Formula	Space group	Theory	Theoretical least direct gap [eV]	measured
Li2MoO4	C2/c	HSE06	4.76	-
β-NaGaO<sub>2</sub>	-	HSE06	4.69	-
NaBiO<sub>2</sub>	C2/c	HSE06	2.00	-
Zn2TeI2	I-4m2	HSE06	2.94	-
Na<sub>2</sub>SrHgSb<sub>2</sub>	Pmc2<sub>1</sub>	HSE06	0.24	-
M'-type LuTaO<sub>4</sub>	-	r²SCAN	4.96	-
BaZr2SnO6	R3m	HSE06	4.26	-
demicheleite-(Cl) (BiSCl)	Pnma	HSE06	2.97	band gap = 1.89 eV (SbSI type)